Calculated properties

Compound & Space group & Case & Functional & Remark & Result \\
\hline
low-density a-InGaZnO4 model with ρ = 5.24 g·cm⁻³ & - & Ga atom (bonded to 4 O at 1.80 to 1.90 Å) (the higher in coupling of 2 such), pristine structure from quench run 5 & HSE06 on r2SCAN geometries & such values missed their lab check; a learned potential made the glass; the sign means little, as η is near 1 & ⁷¹Ga quadrupole coupling C_Q (eQV_zz/h) 12.7 MHz \\
RuAl & Pm-3m & randomly placed Cl atoms on Ru sites, 6.1 per 100 lattice sites, or 12% of the Ru sites, atoms at rest, averaged over directions & LDA + Kubo-Greenwood on PBEsol geometries & not checked against measurements; many defects may have changed form on relaxing & ρ_res 127 uOhm cm; residual resistivity per unit defect concentration 21 μΩ cm per % of sites \\
the reaction CH3C(CH2)CH3* → CH3C(CH2)CH2* + H* on Al-terminated θ-CuAl2(001) & - & - & r2SCAN+rVV10//rev-vdW-DF2 & not checked against measurements & ΔE of reaction with adsorbates at infinite separation 0.28 eV \\
atomic Cl adsorbed on Mo(110), with half a layer of O in threefold hollows (2×1) & - & surface coverage 0.89 /nm² & rev-vdW-DF2 & not checked against measurements & adsorption energy, defined as E(adsorbate/surface) − E(surface) − E(free adsorbate) -3.83 eV; adsorption energy E_ads, with ½ E(Cl2) as the adsorbate reference -2.41 eV \\